{"formula": "orthorhombic AuInSTe", "sg": "I212121, No. 24", "xc": "PBE", "remark": "doubtful: it includes the strain energy of another functional's geometry", "formation energy per atom [eV/atom]": -0.21}
{"formula": "InScN2", "sg": "P3m1", "xc": "r2SCAN", "formation energy per atom [eV/atom]": -0.99}
{"formula": "filled skutterudite CeFe4P12", "xc": "LDA", "formation energy per atom [eV/atom]": -0.84}
{"formula": "monoclinic In4Ga2Sb3As3", "sg": "Cm, No. 8", "xc": "PBEsol", "formation energy per atom [eV/atom]": -0.12}
{"formula": "tetragonal Mn5Fe3", "sg": "I4/mmm, No. 139", "xc": "rSCAN", "remark": "doubtful: it includes the strain energy of another functional's geometry", "formation energy per atom [eV/atom]": 0.55}
{"formula": "tetragonal RuFe2Pt", "sg": "P4/mmm, No. 123", "xc": "SevenNet-0 (machine-learned potential)", "remark": "not the ground state", "formation energy per atom [eV/atom]": -0.01}
{"formula": "monoclinic VFeP2S6", "sg": "C2, No. 5", "xc": "r2SCAN+rVV10", "remark": "doubtful: it includes the strain energy of another functional's geometry", "formation energy per atom [eV/atom]": -0.66}
{"formula": "hexagonal HfN", "sg": "P-6m2, No. 187", "xc": "SevenNet-0 (machine-learned potential)", "formation energy per atom [eV/atom]": -1.49, "measured": "HfN (B1, Fm-3m): formation enthalpy -88.2 kcal/mol, or -1.91 eV/atom (298 K)"}
{"formula": "Co2HfPt2", "sg": "I4/mmm", "xc": "r2SCAN+rVV10", "remark": "doubtful: it includes the strain energy of another functional's geometry", "formation energy per atom [eV/atom]": -0.41}
{"formula": "SnHgSe2", "case": "sheet", "xc": "PBEsol", "remark": "doubtful: it includes the strain energy of another functional's geometry", "formation energy per atom [eV/atom]": -0.18}
{"formula": "InSbSe3", "case": "freestanding sheet", "xc": "AM05", "remark": "doubtful: it includes the strain energy of another functional's geometry", "formation energy per atom [eV/atom]": -0.40}
{"formula": "trigonal ordered MoReS0.5Se3.5", "sg": "P3m1, No. 156", "xc": "LDA", "remark": "doubtful: it includes the strain energy of another functional's geometry", "formation energy per atom [eV/atom]": -0.46}
{"formula": "trigonal ordered InSe0.625S0.375", "sg": "P3m1, No. 156", "xc": "PBE+D3(BJ)", "formation energy per atom [eV/atom]": -0.52}
{"formula": "hexagonal Ga2SbBN4", "sg": "P-6m2, No. 187", "xc": "rev-vdW-DF2", "formation energy per atom [eV/atom]": 0.74}
{"formula": "tetragonal ordered ZnSe0.25Te0.75", "sg": "P-4m2, No. 115", "xc": "rSCAN", "remark": "doubtful: it includes the strain energy of another functional's geometry", "formation energy per atom [eV/atom]": -0.62}
{"formula": "orthorhombic Pb2SnSe3", "sg": "Cmcm, No. 63", "xc": "PBEsol", "formation energy per atom [eV/atom]": -0.50}
{"formula": "monoclinic ordered GeS0.2Se0.4Te0.4", "sg": "Cm, No. 8", "xc": "PET-OMat-S (machine-learned potential)", "formation energy per atom [eV/atom]": -0.16}
{"formula": "tetragonal Ca2FeTaO6", "sg": "P4/mmm, No. 123", "xc": "PBEsol", "formation energy per atom [eV/atom]": -2.58}
{"formula": "rhombohedral BaAg2Ga", "sg": "R-3m, No. 166", "xc": "PBE", "remark": "doubtful: it includes the strain energy of another functional's geometry", "formation energy per atom [eV/atom]": -0.25}
{"formula": "tetragonal LaFe2P2", "sg": "I4/mmm, No. 139", "xc": "PBE", "formation energy per atom [eV/atom]": -1.00}
{"formula": "monoclinic Ta2NbC3", "sg": "C2/m, No. 12", "case": "C2/m ordered phase", "xc": "r2SCAN+rVV10", "remark": "doubtful: it includes the strain energy of another functional's geometry", "formation energy per atom [eV/atom]": -0.69}
{"formula": "cubic perovskite KBiO3", "xc": "PBEsol", "formation energy per atom [eV/atom]": -1.17}
{"formula": "rhombohedral TiV3O6", "sg": "R3, No. 146", "xc": "PBE+rVV10L", "remark": "doubtful: it includes the strain energy of another functional's geometry", "formation energy per atom [eV/atom]": -2.51}
{"formula": "MoN", "sg": "P63/mmc", "xc": "PET-OMAD-S (machine-learned potential)", "remark": "doubtful: it includes the strain energy of another functional's geometry", "formation energy per atom [eV/atom]": -0.61, "measured": "MoN (phase not stated): formation enthalpy -70 kJ/mol"}